Computed values

When VTiSiC3 in P3m1 is calculated with AM05, the N(E) within ~0.2 eV of EF is 0.434 states/eV per atom.
We ran DFT (LDA) on TiPtCu in P-6m2 and found that its N(E) within ~0.2 eV of EF is 0.988 states/eV per atom and its mean carrier speed at the Fermi energy is 3.995 10⁵ m/s.
When CaOs2Al3 in P4/mmm is calculated with hybrid DFT (HSE06), the N(E) within ~0.2 eV of EF is 0.377 states/eV per atom, the Hill shear modulus is 83.84 GPa, the Young's modulus (Voigt–Reuss–Hill average) is 204.1 GPa, the C11 is 272.8 GPa, the C12 is 76.78 GPa and the C13 is 73.02 GPa.
When AlGeSb in R-3m (at the lattice parameters of GaGeSb) is calculated with DFT (r2SCAN), the N(E) within ~0.2 eV of EF is 0.060 states/eV per atom.
We ran r²SCAN+SOC on aluminium monoselenide (AlSe) in Fm-3m and found that its N(E) within ~0.2 eV of EF is 0.433 states/eV per atom and its mean carrier speed at the Fermi energy is 8.680 10⁵ m/s.
When elemental rubidium (Rb) in Im-3m is calculated with BEEF-vdW, the N(E) within ~0.2 eV of EF is 0.908 states/eV per atom and the mean carrier speed at the Fermi energy is 7.413 10⁵ m/s.
We ran mBEEF on Cd2Y in Fd-3m and found that its N(E) within ~0.2 eV of EF is 0.785 states/eV per atom.
We ran hybrid DFT (HSE06) on hcp Au in P63/mmc and found that its N(E) within ~0.2 eV of EF is 0.247 states/eV per atom and its mean carrier speed at the Fermi energy is 15.53 10⁵ m/s.
When TaW2CN2 in Cm is calculated with DFT (LDA), the N(E) within ~0.2 eV of EF is 0.292 states/eV per atom.
We ran hybrid DFT (HSE06) on NbVPt2 in P4/mmm and found that its N(E) within ~0.2 eV of EF is 0.356 states/eV per atom, its mean carrier speed at the Fermi energy is 7.239 10⁵ m/s, its Hill shear modulus is 142.2 GPa, its Young's modulus (Voigt–Reuss–Hill average) is 361.7 GPa, its C11 is 382.0 GPa and its C12 is 255.6 GPa.
We ran DFT (PBEsol) on WMo8 in I4/mmm (biaxially strained by +3.6% in the (100) plane) and found that its N(E) within ~0.2 eV of EF is 0.652 states/eV per atom, its E(ε) − E(0) is 64.61 meV/atom and its average in-plane stress (σxx + σyy)/2 (tensile > 0) is 17.56 GPa.
We ran DFT (r2SCAN) on TiNbCu3Al3 in P4mm and found that its N(E) within ~0.2 eV of EF is 0.596 states/eV per atom.
When wurtzite indium monobismuthide is calculated with DFT (LDA), the N(E) within ~0.2 eV of EF is 0.062 states/eV per atom.
We ran DFT (r2SCAN) on CaAuZn3 in I4mm and found that its N(E) within ~0.2 eV of EF is 0.439 states/eV per atom.
We ran DFT (LDA) on V2MoCr in F-43m and found that its N(E) within ~0.2 eV of EF is 0.812 states/eV per atom and its mean carrier speed at the Fermi energy is 5.299 10⁵ m/s.
When AlNiCu2 in Pmm2 is calculated with DFT (r2SCAN), the N(E) within ~0.2 eV of EF is 0.368 states/eV per atom, the mean carrier speed at the Fermi energy is 6.307 10⁵ m/s, the Drude ħω_p (rms average over x, y and z) is 6.451 eV and the mean ρ0 × λ over crystal directions is 8.800 10⁻¹⁶ Ω m².